RPBE against the same structure relaxed again predicts that Fe2P-type Pt2Ge in P-62m, hexagonal (compare: structure) has a RPBE energy relative to the lower-energy structure reported for its trial of 56 meV atom⁻¹.
RPBE against the same structure relaxed again predicts that alpha-GeTe (compare: structure) has a RPBE energy relative to the lower-energy structure reported for its trial of 43 meV atom⁻¹.